DFT results

Compound, Space group, Theory, Result
SrPt6Al12, R-3m, r²SCAN, field gradient Vzz (Pt) -7.65 ×10²¹ V/m²; field gradient's asymmetry (Pt) 0.20
ScMgPt2Al2, P-3m1, r²SCAN, field gradient Vzz (Pt) 27.9 ×10²¹ V/m²; field gradient's asymmetry (Pt) 0.00
Ni2Ir, Cmcm, r²SCAN, field gradient Vzz (Ir) 1.71 ×10²¹ V/m²; field gradient's asymmetry (Ir) 0.98; quadrupole coupling size (Ir) 33.8 MHz; highest NQR line (Ir) 19.4 MHz
BaAuSb2, Cmcm, r²SCAN+rVV10, field gradient Vzz (Au) 6.50 ×10²¹ V/m²; field gradient's asymmetry (Au) 0.17
La3PdPt2, R-3c, r²SCAN, field gradient Vzz (Pt) -32.7 ×10²¹ V/m²; field gradient's asymmetry (Pt) 0.00
RbHgBrCl2, Cmcm, r²SCAN+rVV10, field gradient Vzz (Hg) -38.8 ×10²¹ V/m²; field gradient's asymmetry (Hg) 0.01
Co2PdPt, Cmmm, r²SCAN, field gradient Vzz (Pt) -7.29 ×10²¹ V/m²; field gradient's asymmetry (Pt) 0.87
TiNiIrGa, I-4m2, r²SCAN, field gradient Vzz (Ir) -8.22 ×10²¹ V/m²; field gradient's asymmetry (Ir) 0.00; quadrupole coupling size (Ir) 162 MHz; highest NQR line (Ir) 81.1 MHz
RhIrPt2, R3m, r²SCAN, field gradient Vzz (Ir) 4.35 ×10²¹ V/m²; field gradient's asymmetry (Ir) 0.00; quadrupole coupling size (Ir) 85.9 MHz; highest NQR line (Ir) 43.0 MHz
AuGa5, C2/m, r²SCAN, field gradient Vzz (Au) 5.96 ×10²¹ V/m²; field gradient's asymmetry (Au) 0.35; quadrupole coupling size (Au) 78.8 MHz; highest NQR line (Au) 40.2 MHz
Cr2RhIr, Pmm2, r²SCAN, field gradient Vzz (Ir) -12.3 ×10²¹ V/m²; field gradient's asymmetry (Ir) 0.09; quadrupole coupling size (Ir) 242 MHz; highest NQR line (Ir) 121 MHz
Ir2SnGe, Pmmn, r²SCAN, field gradient Vzz (Ir) -25.1 ×10²¹ V/m²; field gradient's asymmetry (Ir) 0.24; quadrupole coupling size (Ir) 495 MHz; highest NQR line (Ir) 250 MHz
Hg2TaF6, Cmmm, r²SCAN+rVV10, field gradient Vzz (Hg) -24.0 ×10²¹ V/m²; field gradient's asymmetry (Hg) 0.00; quadrupole coupling size (Hg) 225 MHz; highest NQR line (Hg) 112 MHz; field gradient's asymmetry (Ta) 0.01
CsK2Au3P2, R-3m, r²SCAN+rVV10, field gradient Vzz (Au) -53.3 ×10²¹ V/m²; field gradient's asymmetry (Au) 0.05; quadrupole coupling size (Au) 705 MHz; highest NQR line (Au) 353 MHz
NiPtGa, P63/mmc, r²SCAN, field gradient Vzz (Pt) -14.7 ×10²¹ V/m²; field gradient's asymmetry (Pt) 0.00
Y6AuSe3S2, C2/m, r²SCAN, field gradient Vzz (Au) -1.95 ×10²¹ V/m²; field gradient's asymmetry (Au) 0.14; quadrupole coupling size (Au) 25.8 MHz; highest NQR line (Au) 12.9 MHz
Ba8Pt3Si43, R32, r²SCAN, field gradient Vzz (Pt) 4.72 ×10²¹ V/m²; field gradient's asymmetry (Pt) 0.01
ZrMnCo2Ir2Al2, P-4m2, r²SCAN, field gradient Vzz (Mn) 0.24 ×10²¹ V/m²
BaYAuSe3, Cmcm, r²SCAN+rVV10, field gradient Vzz (Au) -8.34 ×10²¹ V/m²; field gradient's asymmetry (Au) 0.92; quadrupole coupling size (Au) 110 MHz; highest NQR line (Au) 62.5 MHz
Pd2PtAg5, Pbam, r²SCAN, field gradient Vzz (Pt) 4.76 ×10²¹ V/m²; field gradient's asymmetry (Pt) 0.41
YRh2IrGa4, R-3m, r²SCAN, field gradient Vzz (Ir) -2.66 ×10²¹ V/m²; field gradient's asymmetry (Ir) 0.00
Hf2Ir3Si, R-3m, r²SCAN, field gradient Vzz (Ir) -15.1 ×10²¹ V/m²; field gradient's asymmetry (Ir) 0.52
MnRuIr2, I4/mmm, r²SCAN, field gradient Vzz (Ru) -0.01 ×10²¹ V/m²; field gradient Vzz (Ir) 5.40 ×10²¹ V/m²
Pt2TiSi, Cmcm, r²SCAN, field gradient Vzz (Pt) 7.61 ×10²¹ V/m²; field gradient's asymmetry (Pt) 0.65